Calculated properties

1. cubic TiRu in No. 221, Cd diffusing by the vacancy mechanism, occupying the Ru lattice site, associated with a missing Ru atom: r2SCAN (remark: not checked against measurements; an upper bound; activation energies built on it missed their lab check) migration barrier (in all three dimensions) 4.14 eV, top of the highest hop in which the guest moves (above the lowest guest-vacancy pair) 1.75 eV
2. Ru growth on Ru(10-11) by thermal ALD with alternating pulses of Ru(acac)3 and H2O, doses: 10 Pa for 2 s then 100 Pa for 10 s, with 5 s purges, acac: acetylacetonate: a mean-field microkinetic model on r2SCAN+rVV10//rev-vdW-DF2 (worse than guessing on published processes) (remark: this model missed its lab check; the precursor already loosens a ligand as it lands; the model has no sink for the precursor's carbon, so any that stays limits growth; self-limited growth) net Ru growth per cycle (300 °C) 1.5 atoms/nm², net Ru growth per cycle (400 °C) 2.2 atoms/nm²
3. transition state for gas-phase oxidative addition of HI to IrH(CO)3 to give IrH2I(CO)3, singlet reaction channel: ωB97X-D3(BJ) I-H distance (breaking bond) 1.71 Å, I-H Mayer bond order (breaking bond) 0.78, Ir-I distance (forming bond) 3.28 Å, Ir-I Mayer bond order (forming bond) 0.18, Ir-H distance (forming bond) 1.83 Å, Ir-H Mayer bond order (forming bond) 0.23
4. Re in P63/mmc, free-standing 0.45 nm diameter [2-1-10] nanowire, 3 atoms per repeat: r2SCAN (remark: magnetic here, unlike the bulk, perhaps spuriously; functionals differ widely on its moments; another spin state competes) largest atomic magnetic moment 0.28 μB, lowest atomic magnetic moment (negative if opposed to the largest) 0.04 μB, net sum of the atomic magnetic moments (per 3-atom cell) 0.36 μB
5. O-doped InSb (F-43m, 4.5×10²⁰ cm⁻³, 3.12% of Sb sites substituted), ordered neutral dopants, r2SCAN+rVV10 lattice parameters of the pristine host, spin-orbit coupling neglected: HSE06 on r2SCAN geometries (remark: not checked against measurements; its carriers are neither clearly free nor bound) shift of the valence band edge on doping (aligned at the host's cores) -0.071 eV, spectral weight kept by the valence band edge 89 %, share of the valence band edge on O 0.8 %
6. near-interfacial V_O in an amorphous La2O3/SiO2 bilayer, both layers amorphous, 3.1 Å into the a-La2O3 from interface 1: HSE06 (remark: one site in one model; shallow levels aren't counted; a lower structure may be missing) stable charge with the Fermi level at the VBM of amorphous La2O3 2 e, stable charge with the Fermi level at the CBM of amorphous La2O3 -1 e
7. HfO2 in Pca21, Sr on Hf's site next to Sr on Hf's site, charge -1, spin 1/2, about C1 symmetry, nucleus: O with 1 O at 1.46 Å, 2 Hf at 2.08 to 2.56 Å and 2 Sr at 2.38 to 2.51 Å, part of the defect, 3.41 Å from the atom with the most spin: HSE06 (remark: the electron may be partly the host's own) isotropic ¹⁷O hyperfine coupling a 0.12 MHz, axial ¹⁷O hyperfine coupling b (A∥ = a + 2b) -0.19 MHz, quadrupole coupling eQVzz/h of ¹⁷O -19.3 MHz, field-gradient asymmetry η 0.25, net spin on the atom (in its Voronoi cell) 0.000 electrons
8. amorphous Ga-Zn oxide (Ga:Zn = 1:5), Ga atom (bonded to 4 O; 2.62 Å from the defect) at interstitial H (charge +1; as a hydroxyl; nearest metals Ga at 2.4 Å, Zn at 2.4 Å, Zn at 2.5 Å, Ga at 2.6 Å and Zn at 2.7 Å): r2SCAN (remark: such values missed their lab check; a learned potential made the glass) quadrupole coupling C_Q of ⁷¹Ga 9.8 MHz, field-gradient asymmetry η 0.67
9. orthorhombic Pmc2₁ MgZnO2 with Nb at 1.3×10²¹ cm⁻³ on 6.25% of Mg sites, ordered alloy, neutral dopants in a periodic supercell, undoped r2SCAN lattice parameters, without SOC: HSE06 on r2SCAN geometries (remark: not checked against measurements) mean energy of the majority-spin Nb d level in the conduction band (above the valence band edge) 6.53 eV, bottom of the majority-spin Nb d level in the conduction band (above the valence band edge) 6.29 eV, top of the majority-spin Nb d level in the conduction band (above the valence band edge) 6.96 eV, filling of the majority-spin Nb d level in the conduction band 0.0 %, share on Nb of the majority-spin Nb d level in the conduction band 56 %
10. encounter complex for gas-phase conversion of RhF6 and In(CH3)3 into Rh(CH3)F5 and In(CH3)2F by ligand exchange, quartet spin state: ωB97M-V//ωB97X-D3(BJ) (remark: not checked against measurements) enthalpy at 298 K relative to the separated reactants -426.9 kJ/mol
11. hydroxyl-terminated beta-Ga2O3 (010) surface carrying 5.8 OH/nm² at terminal sites and 5.8 OH/nm² at bridging sites, surface O atom (bonded to 2 Ga, and to Ga of the adsorbate; 2.1 Å below the adsorbate-free surface's top heavy atom) beside the adsorbed product of the step O-GaMe2* → O-Ga(CH2)* + CH4 (earlier: GaMe3 binds at O-H and loses Me as CH4), surface concentration Γ = 0.73 nm⁻²: PBEsol ΔSCF on r2SCAN+rVV10 geometries (remark: its lab check passed, but had no case like this; the product may have lower forms) core-level O 1s binding energy (from the vacuum level of the adsorbate-free surface, calibrated to one measured line) 535.93 eV, core-level O 1s binding-energy shift (relative to the substrate's own line) 0.16 eV
12. theta-Al2O3, defect pair of Mg at the Al position and Si at the Al position (Mg_Al–Si_Al), ground-state structure at each charge state q: HSE06 (remark: not checked against measurements) relaxation volume (charge +1, Fermi level at the valence band top) 4.2 Å³, relaxation volume (charge +1, Fermi level at the conduction band bottom) 11.5 Å³
13. interstitial Ni in amorphous GeO2, charge state +2, averaged over the lowest-energy site in each cell: r2SCAN (remark: this method missed its lab check; a learned potential made the glass) distance from Ni to its nearest atom 1.98 Å
14. Si–H hydrolysis step for Si(SiH3)(OH)2-H in water, facilitated by H3PO4 (silicon cluster model), with 3 extra explicit water molecules and 1 M etchant, via an associative route: PBE0-D3(BJ)/SMD//B3LYP-D4 (remark: this method missed its lab check; the change with temperature is unreliable) log10 of the Eyring rate per bond in s⁻¹ (80 °C, 1 mol/L of etchant) -0.4, log10 of the Eyring rate per bond in s⁻¹ (160 °C, 1 mol/L of etchant) 0.2
15. Si3Ge (P-4m2) with Pb on 4.17% of the Si sites (1.5×10²¹ cm⁻³), ordered alloy, periodic array of neutral dopants, site beside 2 Si and 2 Ge, at the undoped r2SCAN lattice, site symmetry mm2, no spin-orbit coupling: HSE06 on r2SCAN geometries (remark: not checked against measurements) calculated band gap of the undoped host 0.905 eV
16. bare GaAs(110), surface Ga atom (bonded to 3 As, and to Cl of the adsorbate; 0.3 Å below the adsorbate-free surface's top heavy atom) beside the adsorbed product of the step TiCl4 → TiCl3* + Cl*, coverage 0.74 per nm²: HSE06 ΔSCF on r2SCAN+rVV10 geometries (remark: its lab check passed, but had no case like this; the product may have lower forms) core-level Ga 2p3/2 binding-energy shift (relative to the substrate's own line) 0.15 eV
17. a-SiO2 (4.1 OH/nm²), band of the Hf-N stretch of N bonded to two C and Hf (mixed with the rock of CH3 bonded to N; symmetric N-C stretch of CH3 bonded to N; one mode per cell) at the reacting site before the step O-H* + (O)2Hf(C5H5)(NMe2)* → (O)3Hf(C5H5)* + HNMe2 (earlier: HfCp(NMe2)3 binds at O-H and loses NMe2 as HNMe2, then the grafted group loses NMe2 as HNMe2 to another O-H), 1.5 nm² supercell: PBEsol (remark: one small patch, and a learned potential made the glass) mean length of the stretching bonds 2.003 Å
18. hexagonal InP in No. 186, wurtzite, uniaxial tension along [0001], all other stress components relaxed: r2SCAN true tensile stress (at 1% tensile strain) 1.19 GPa, true tensile stress (at 2.5% tensile strain) 2.93 GPa, true tensile stress (at 5% tensile strain) 5.68 GPa, true tensile stress (at 7.5% tensile strain) 8.16 GPa, true tensile stress (at 10% tensile strain) 10.2 GPa, true tensile stress (at 12.5% tensile strain) 11.7 GPa
19. N on O's site near the interface of Al2O3 on Al0.25Ga0.75N(0001), 1.0 Å into the amorphous Al2O3 from interface 1, the Ga face, (0001), of Al0.25Ga0.75N against Al2O3, at a site bonded to 2 Al + 1 Ga: TASK (remark: one site in one model; one charge is only metastable; the glass itself may hold the carrier; not converged with the cell's size; the same calculation in HSE06 missed its lab check) transition level above valence band of Al0.25Ga0.75N (+1/0) -0.13 eV
20. aqueous cleavage of the Si-H bond of Si(CH3)3-H (a cluster model of hydrogen-rich SiC or SiCO) by F⁻, with 3 extra explicit water molecules and 1 M etchant, via an associative route: ωB97M-V/C-PCM//B3LYP-D4 (remark: this method missed its lab check) Gibbs energy barrier at 25 °C (largest rise from the reactants or any minimum reached first) 104.3 kJ/mol, log10 of the Eyring rate per bond in s⁻¹ (25 °C, 1 mol/L of etchant) -5.5
21. bare Mo(110), N atom (in C8H20N2Si; bonded to 2 C and Si) of reacted SiH2(NEt2)2 (split into C8H21N2Si (on Mo) and H (on Mo)), coverage 0.65 per nm²: r2SCAN ΔSCF on r2SCAN+rVV10 geometries (remark: its lab check passed, but had no case like this; other products may be lower) core-level N 1s binding energy (from the Fermi level, calibrated to one measured line) 398.16 eV
22. Ni(CH3N(CH3)CH2CHN(CH3)CH3)Cl2/Ni(111): optB88-vdW//rev-vdW-DF2 (remark: the same calculation in rev-vdW-DF2 missed its lab check; some starts fell apart, so it may be short-lived) formation energy (against Ni(s), CH4(g), NH3(g), HCl(g) and H2(g)) 2.36 eV
23. second transition state in the aqueous cleavage of the Ge-Ge bond of GeH(OH)2-GeH3 (a cluster model of germanium) by acid hydrolysis with H3O⁺, 3 further explicit waters, etchant at 1 mol/L, direct path with no adduct; at this point: 2 H transfers: B3LYP-D4/C-PCM Ge-Ge distance (bond to the leaving group) 4.252 Å, magnitude of the imaginary frequency 577 cm-1
24. the aqueous oxidation of the Si-H bond of SiF3-H by peracetic acid with HF, 3 further explicit waters, etchant at 1 mol/L, its parts already together, an alternative to the lowest path found, multistep oxidation: PBE0-D3(BJ)/SMD//B3LYP-D4 (remark: this method missed its lab check) Gibbs energy barrier at 25 °C (largest rise from the reactants or any minimum reached first) 55.8 kJ/mol